First-principles data

With r²SCAN, we obtain for GeO4Sn(201) surface in P-421m, #113 a specific surface energy of 1.22 J/m².
With r²SCAN, we obtain for A15 Nb3Te(210) surface a specific surface energy of 1.90 J/m².
With r²SCAN, we obtain for the (001) surface of Ba2SiS4 in Pnma a specific surface energy of 0.27 J/m².
Calculations on HfO6Si2(11-2) surface in C2/c, #15 with r²SCAN yield a specific surface energy of 1.50 J/m².
Calculations on Au2CaSi(110) surface in Pnma, #62 with r²SCAN yield a specific surface energy of 0.85 J/m².
Calculations on Ge2Ni(201) surface in Cmce, #64 (non-spin-polarized) with RPBE yield a specific surface energy of 0.64 J/m².
With r²SCAN+rVV10, we obtain for the (001) surface of CuGeAsTe in Pca21 a specific surface energy of 0.58 J/m².
Calculations on 6H-perovskite Ba3MgO9Ru2(11-20) surface with r²SCAN yield a specific surface energy of 1.10 J/m².
With r²SCAN+rVV10, we obtain for PtSe3Y4(010) surface in Cmcm, #63 a specific surface energy of 0.59 J/m².
Calculations on NbTa4W4(301) surface in I4/mmm, #139 with r²SCAN yield a specific surface energy of 2.93 J/m².
With r²SCAN, we obtain for Ag2KS4Sb(101) surface in I-42m, #121 (remark: perhaps lowered by a distortion) a specific surface energy of 0.22 J/m².
With r²SCAN+rVV10, we obtain for L21 GeRu2V(331) surface a specific surface energy of 2.43 J/m².
Calculations on MoScSi(210) surface in Pnma, #62 with r²SCAN yield a specific surface energy of 1.99 J/m².
With r²SCAN, we obtain for Pt2ThZn4(201) surface in P42/mnm, #136 a specific surface energy of 1.35 J/m².
Calculations on C5Gd4Ni3(001) surface in C2/m, #12 with r²SCAN yield a specific surface energy of 1.37 J/m².
With r²SCAN, we obtain for Cu8Ge4Mg4STe15(001) surface in Cm, #8 (remark: may be polar) a specific surface energy of 0.42 J/m².